First-principles data

At the DFT (LDA) level, the (100) UPS surface [P4/nmm] (14.8-Å-thick slab) shows a work function of 3.89 eV.
At the rVV10 level, a sheet of BiSbSe3 [Pmn21] (2 layers) shows a harmonic average of the effective mass of holes over crystal directions of 0.694 m0.
At the rVV10 level, CaTlTeI [R3m] shows an elastic tensor component C13 of 16.22 GPa, an elastic tensor component C33 of 35.15 GPa, an elastic tensor component C44 of 11.74 GPa and a Poisson's ratio (Hill) of 0.299.
According to DFT (LDA), Mg6SiCTe2 [Fm-3m] has an optical anisotropy Δn (ne − no) of 0.000.
At the DFT-PBEsol level, the neutral rubidium self-interstitial in Rb2PdAgF6 [I4/mmm] (30 atoms per supercell, pure elements as reference) shows a formation energy of 0.58 eV.
According to DFT-r2SCAN, a neutral Mg-on-Ba antisite in BaMgAu [P31m] (27-atom cell) has a mean outward relaxation of the nearest neighbours around the defect of -0.338 angstrom and a max. displacement of host atoms of 0.522 angstrom.
According to DFT-r2SCAN, a neutral phosphorus vacancy in Ba3As2P [P-62m] (36 atoms per supercell, pure elements as reference) has a formation energy of 2.28 eV.
At the DFT-r2SCAN level, ScCrO4 [I41/amd] shows a DOS within ~0.4 eV of EF of 0.313 states/eV per atom, a spin polarization near the Fermi level of 99.55 % and a maximum local spin moment of 0.866 μ_B.
At the PET-OMat-S (machine-learned potential) level, a nitrogen-on-sulfur substitution (site 3 of 3) in ordered CdS0.6Te0.4 [Cm] (1 out of 9) shows an energy of substitution of 3.14 eV.
According to DFT-r2SCAN, SrCa2Zn2Ga7 [R-3m] has a volume per atom of 19.8 Å^3/atom.
At the optB88-vdW level, D019 MoIr3 shows a DOS within ~0.2 eV of EF of 0.616 states/eV per atom.
At the DFT-PBEsol level, the (010) UFeSi surface [Pnma] (5.8-Å-thick slab) shows a work function of 4.04 eV.
At the BLYP level, the (100) Ir2Co surface [C2/m] (4.7-Å-thick slab) shows a magnetization M of 0.54 μ_B/atom.
According to MS1, Ta8SbS15 [P3m1] has a DOS within ~0.4 eV of EF of 0.623 states/eV per atom.
According to DFT-PBEsol, the (010) MgLa2Pt2Al3 surface [Cm] (4.3-Å-thick slab) has a work function of 3.59 eV.
At the DFT-PBEsol level, Pb substituting for Ga in CrGaF4 [C2/c] (1 in 6) shows a net μ_spin per cell of 19 μ_B and a maximum local spin moment of 2.650 μ_B.